Calculated properties

According to r2SCAN meta-GGA, a Fe-on-Si substitution in β-Si3N4 (space group No. 176) (net spin moment: 5 μB for charge -1, 4 μB for charge -2) (remark: such values missed their lab check) has an emission FWHM at 0 K for electron capture in charge state -1 of 0.52 eV and a spectral width of the emission at T = 0 K (h⁺ capture, initial q = -2) of 0.54 eV.